DFT results

crystal; space group; method; remark; total magnetic moment per atom [μ_B/atom]
monoclinic Ca(NH₂)₂; P2₁/c, No. 14; r²SCAN+rVV10; -; 0.00
cubic Nb₃Zn₂N (niobium zinc nitride); P4₁32, No. 213; r2SCAN meta-GGA; -; 0.00
monoclinic BaMg(SeO₃)₂; P2₁/c, No. 14; r²SCAN+rVV10; -; 0.00
orthorhombic intermetallic Ti₃Mo₂Tc₃; Immm, No. 71; r2SCAN meta-GGA; -; 0.00
VMoSi4; P2; r2SCAN meta-GGA; -; 0.00
La2AlGe2; C2/c; r2SCAN meta-GGA; -; 0.13
Ca2Ni4Ge3P; P4mm; r2SCAN meta-GGA; -; 0.00
hexagonal intermetallic NiRu₅; P6̄2m, No. 189; r2SCAN meta-GGA; -; 0.00
tetragonal Sc₂CuSe (scandium copper selenide); P4/nmm, No. 129; r²SCAN+rVV10; -; 0.00
trigonal Ca₇HgSi₈Te₈O₄₈; P312, No. 149; r²SCANh; -; 0.00
rhombohedral AsTe₃; R3̄m, No. 166; r2SCAN meta-GGA; -; 0.00
tetragonal Nb₃Te₂ (niobium telluride); I4/mmm, No. 139; r²SCAN+rVV10; -; 0.00
triclinic Ca₂(Se₂O₅)(SeO₃); P1̄, No. 2; r2SCAN meta-GGA; -; 0.00
filled skutterudite LaOs₄Sb₁₂; -; r²SCAN+rVV10; -; 0.00
tetragonal intermetallic Tb₅Pd₂Bi; I4/mcm, No. 140; r2SCAN meta-GGA; 4f moments left out; 0.00
orthorhombic DyMn₂O₅ (dysprosium manganese oxide); Pbam, No. 55; r²SCAN+U; 4f moments left out; 0.00
orthorhombic PbSbO₂I; Cmcm, No. 63; HSE06+D3; -; 0.00
triclinic Ca₇Pd₈GaTe₈O₄₈; P1, No. 1; r2SCAN meta-GGA; the magnetic order is undecided; 0.01
orthorhombic intermetallic KMg₂Au₃; Cmcm, No. 63; r2SCAN meta-GGA; -; 0.00
tetragonal AgZn₂BO₄; I4̄2m, No. 121; r2SCAN meta-GGA; -; 0.00
D019 MoIr₃; -; r2SCAN meta-GGA; -; 0.00
orthorhombic intermetallic Gd₂Al₃; Fdd2, No. 43; r2SCAN meta-GGA; -; 3.15
monoclinic Na₂BeB₂O₅; C2/c, No. 15; r2SCAN meta-GGA; -; 0.00
orthorhombic Sm₂PtO₄ (samarium platinum oxide); Cmce, No. 64; r2SCAN meta-GGA; 4f moments left out; 0.00